Simulation summary

Task: estimate the r²SCAN+rVV10+SOC result for Hf6Zn4InPb (space group I4/mmm, No. 139).
Answer: density of electronic states g(E) within roughly 0.4 eV on either side of the Fermi level 0.668 states/eV per atom

Q: What does GGA-PBEsol give for Hf6Bi2P (space group P-62m, No. 189)?
A: The density of electronic states g(E) within roughly 0.2 eV on either side of the Fermi level is 0.723 states/eV per atom.

Task: estimate the HSE06 hybrid DFT result for BaTiH4 (space group R-3m, No. 166).
Answer: elastic stiffness coefficient c33 170.5 GPa, elastic stiffness coefficient c44 47.79 GPa, νH 0.268, longitudinal sound speed in the polycrystalline material 4.827 km/s, speed of sound (shear waves, polycrystal) 2.718 km/s and elastic Debye temperature θD 397.3 K

Q: What does HSE06@PBE give for Hf2MoWO10 (space group Pm) (+1% biaxial strain in the (001) plane, other dimensions held)?
A: The calculated band gap Eg is 2.61 eV.

Q: What does GW (G0W0 from PBE) give for calcium wolframate (space group I41/a, No. 88) (+3% uniaxial strain along [001])?
A: The calculated band gap Eg is 6.12 eV.

Task: estimate the r2SCAN meta-GGA result for Pt4Al5Ge (space group Cmmm, No. 65).
Answer: calculated band gap Eg 0.00 eV

Q: What does r2SCAN meta-GGA give for tetragonal perovskite barium metatitanate (+1.8% shear strain between [100] and [001])?
A: The energy at which optical absorption first reaches 10 per micrometre is 3.271 eV, the reflectance (589 nm) is 18.51 %, the refractive index at a wavelength of 589 nm is 2.510, the extinction coefficient at 589 nm is 0.000, the refractive index at a wavelength of 193 nm is 1.896 and the extinction coefficient at 193 nm is 0.782.
Measurements on unstrained BaTiO3 (P4mm) find a refractive index of 2.4 (average index).

Task: estimate the r²SCAN+D3(BJ) result for C18H12CuS12 (space group P-1, No. 2) (+1.5% biaxial strain in the (010) plane, other dimensions held).
Answer: calculated band gap Eg 0.00 eV

Q: What does M06-SX give for ordered Zr0.5Ti0.5Ni2Te3 (space group Pm, No. 6)?
A: The calculated band gap Eg is 0.00 eV.

Task: estimate the MACE-MPA-0 (machine-learned potential) result for HfZr2GeO8 (space group Cmmm, No. 65).
Answer: average volume per atom 12.3 A^3/atom

Q: What does r2SCAN meta-GGA give for Os2PO5 (space group I41/amd, No. 141)?
A: The average volume per atom is 11.7 A^3/atom.

Task: estimate the GGA-PBEsol result for Sr2CaRuO6 (space group I4/m, No. 87) (-0.8% biaxial strain in the (001) plane).
Answer: density of electronic states g(E) within roughly 0.2 eV on either side of the Fermi level 0.400 states/eV per atom, DOS spin polarization near EF 81.19 %, max. atomic spin moment ms 1.242 Bohr magnetons, strain energy per atom 1.187 meV/atom and mean in-plane normal stress in the tension-positive convention -1.653 GPa

Q: What does BEEF-vdW give for BaPdO3 (space group P63/mmc)?
A: The average volume per atom is 15.5 A^3/atom.

Task: estimate the PBEsol+DMFT result for Co2Cu2NiAg (space group Amm2, No. 38).
Answer: largest lasting magnetic moment of any d shell in the paramagnetic regime 1.453 Bohr magnetons, largest instantaneous d-electron local moment 1.780 Bohr magnetons and mass enhancement factor 5.183

Q: What does GGA-PBEsol give for B4AlP3As2 (space group Imm2, No. 44) (remark: without LO-TO splitting)?
A: The highest optical phonon frequency at Γ is 751 cm⁻¹.

Q: What does optPBE-vdW give for Ba4SnGeBi4 (space group Cm) (-1.2% biaxial strain in the (010) plane)?
A: The calculated band gap Eg is 0.00 eV.

Q: What does GGA-PBEsol give for Li2InBS4 (space group I-4, No. 82)?
A: The CBM effective mass is 0.41 m_0.

Task: estimate the HSEsol result for AmNTe (space group P4/nmm, No. 129).
Answer: net spin moment 1.51 μB/atom

Q: What does HSE06 hybrid DFT give for Ca6W2N6O (space group R-3, No. 148) (at 9 GPa)?
A: The calculated lowest direct band-gap energy E_dir is 2.369 eV and the median ħω of optical transitions is 6.325 eV.

Task: estimate the SevenNet-l3i5 (machine-learned potential) result for UFeS3 (space group Cmcm, No. 63) (+2.4% uniaxial strain along [001], other dimensions held).
Answer: strain energy per atom 5.617 meV/atom and uniaxial stress σ (positive in tension) 4.239 GPa

Q: What does MACE-MPA-0 (machine-learned potential) give for PbZrS3 (space group Pm-3m, No. 221)?
A: The modulus of rigidity (Hill average) is 23.10 GPa, the aggregate Young's modulus Y (VRH) is 62.05 GPa, the elastic stiffness coefficient c11 is 119.5 GPa, the elastic stiffness coefficient c12 is 38.99 GPa, the elastic stiffness coefficient c44 is 15.65 GPa and the νH is 0.343.

Task: estimate the MACE-MPA-0 (machine-learned potential) result for RbKMgSnTe4 (space group P422, No. 89).
Answer: modulus of rigidity (Hill average) 7.60 GPa, aggregate Young's modulus Y (VRH) 19.24 GPa, maximum phonon frequency at Γ (simulation cell) 230.3 cm⁻¹, ΔE relative to the I222 configuration 0.402 meV/atom, νH 0.266 and longitudinal sound speed in the polycrystalline material 2.373 km/s

Q: What does DFT-LDA give for MgVCo4Ga2 (space group P4/mmm, No. 123) (on the lattice of MgVRh4Ga2)?
A: The density of electronic states g(E) within roughly 0.2 eV on either side of the Fermi level is 0.927 states/eV per atom, the DOS spin polarization near EF is 43.16 % and the max. atomic spin moment ms is 0.320 Bohr magnetons.

Task: estimate the HSE06 hybrid DFT result for ordered AuAl0.5Ga0.5Se2 (space group I-4, No. 82).
Answer: average volume per atom 24.4 A^3/atom

Q: What does r2SCAN meta-GGA give for Pb2Sn2SeS3 (space group I4/mmm)?
A: The average volume per atom is 26.4 A^3/atom.

Q: What does AM05 give for MgBi2O6 (space group C2/m, No. 12)?
A: The average volume per atom is 14.0 A^3/atom.

Q: What does PBEsol+DMFT give for Ca2Ni6SnC (space group R-3m)?
A: The calculated band gap Eg is 0.00 eV.

Task: estimate the GGA-PBEsol result for TiMo5Ge2 (space group P-4m2, No. 115) (at 8 GPa).
Answer: average volume per atom 14.3 A^3/atom

Task: estimate the vdW-DF-cx result for AgIrS2 (space group P-3m1, No. 164).
Answer: ΔEf -0.27 eV per atom

Task: estimate the MACE-MPA-0 (machine-learned potential) result for Rh3Ni (space group R-3m, No. 166).
Answer: average volume per atom 13.5 A^3/atom

Task: estimate the rev-vdW-DF2 result for C10H8Br2Cl2Bi2Pt (space group P-1, No. 2) (remark: doubtful: it includes the strain energy of another functional's geometry).
Answer: ΔEf 0.13 eV per atom

Q: What does PET-OMat-S (machine-learned potential) give for ordered Cd0.5Hg0.5SnSe2 (space group P2/m, No. 10)?
A: The wavenumber of the lowest-lying optical phonon at the Brillouin zone centre (negative if imaginary) is 28.63 cm⁻¹.